DFT results

| crystal | symmetry | case | method | remark | result |
|---|---|---|---|---|---|
| rhombohedral ZnInGaO$_{4}$ (IGZO) | R3m | point defect La$_{In}$, ordered structure, neutral charge state, defect concentration 1×10²⁰ cm⁻³ | HSE06 (partly with r²SCAN force constants) + T-matrix and Boltzmann transport | the same calculation in r2SCAN missed its lab check; the real, disordered material conducts heat much less well | κ$_{lat}$ perpendicular to c at 300 K 24.8 W/(m·K); c-axis lattice thermal conductivity κ$_{L}$ at 300 K 17.6 W/(m·K) |
| TaBr$_{5}$* + AlH$_{2}$* -> TaBr$_{4}$* + AlH$_{2}$Br* on Al-terminated Al$_{3}$Ta (110) | - | - | r²SCAN+rVV10//rev-vdW-DF2 | this method puts whole depositions too far uphill | reaction energy with each species adsorbed separately -1.62 eV |